With PBEsol ΔSCF on r²SCAN geometries, we obtain for a Si atom (bonded to 3 O at 1.63 to 1.65 Å and 1 N at 1.69 Å; bonded to the added N; 2.9 Å into the amorphous SiO2 from the electrode's outer plane) at interstitial N (2.0 Å into the amorphous SiO2 from the electrode's outer plane) in a stack of a-SiO2 between two TaN(001) contacts (4.0 extra O/nm²) (remark: atoms' shifts narrowly missed their lab check; one small model of the interface; atoms move off their sites; the frozen core made Si's shifts 12% too large in test molecules) a change in the same atom's Si 2p binding energy on introducing the defect of -0.88 eV, an initial-state term of ΔEB(Si 2p) relative to the same atom in the defect-free model of -0.50 eV and a final-state contribution to the Si 2p core-level shift relative to the same atom without the defect of -0.38 eV.